DFT results

transition-state theory on HSE06-D3(BJ)//r2SCAN+rVV10 predicts that the reaction SiH3Cl → SiH3* + Cl* on a-HfO2 (6.7 OH/nm²) (1.19 nm² supercell, gas pressure 10 Pa) (remark: r2SCAN+rVV10 missed its lab check on sticking probabilities; a lower path may exist; an adduct forms first, over the path's highest saddle; one patch of a glass that a learned potential made; other bonds change too; the product can fall back, so it assumes a further step that takes 1 s) has a log10 of the net rate per site in s⁻¹, ignoring competing reactions (150 °C) of 4.4, a log10 of the net rate per site in s⁻¹, ignoring competing reactions (250 °C) of 2.2, a log10 of the net rate per site in s⁻¹, ignoring competing reactions (350 °C) of -0.2 and a log10 of the net rate per site in s⁻¹, ignoring competing reactions (450 °C) of -1.9.